Crystal; Symmetry; Case; Method; Remark; γ_surf [J m⁻²]; measured
yttrium orthoaluminate (YAlO3); R-3c, rhombohedral; (11-20) slab, film thickness 7.9 Å; PET-OMAD-S (machine-learned potential); -; 1.38; -
HfPtGe2; Pmn21; (100) surface, 7.6 Å film; PET-MAD-S 1.6 (machine-learned potential); -; 1.43; -
HfSnO4; P-421m; (100) surface, 4.8 Å film; DFT (PBEsol); doubtful: it includes the strain energy of another functional's geometry; 1.35; -
(11-20) InTlP2 surface; R3m, rhombohedral; film thickness 4.3 Å; SevenNet-l3i5 (machine-learned potential); -; 0.36; -
fcc Ir; Fm-3m; (110) surface, 12.2 Å film; SevenNet-l3i5 (machine-learned potential); -; 2.77; -
(010) Au2Ag surface; Immm, orthorhombic; film thickness 4.1 Å; PET-OMAD-S (machine-learned potential); -; 1.21; -
dimanganese antimonide (Mn2Sb); P4/nmm, tetragonal; (100) slab, film thickness 7.7 Å; MACE-MPA-0 (machine-learned potential); not the ground state; 1.00; -
(10-10) 4H-silver surface; -; film thickness 9.9 Å; MACE-MPA-0 (machine-learned potential); -; 0.73; Ag (Fm-3m): mean surface energy = 1.14 J/m² (crystal-vapor)
(010) CdNaSb surface; Pnma, orthorhombic; film thickness 4.7 Å; DFT (PBEsol); -; 0.45; -
(110) Heusler MnCo2Ti surface; -; film thickness 6.2 Å; DFT (PBE); doubtful; 2.24; -
(10-10) Sn4Cu3Au surface; P-3m1, trigonal; film thickness 10.8 Å; SevenNet-l3i5 (machine-learned potential); -; 0.53; -
(100) BiAgSCl2 surface; Cmcm, orthorhombic; film thickness 4.0 Å; DFT (PBE); -; 0.13; -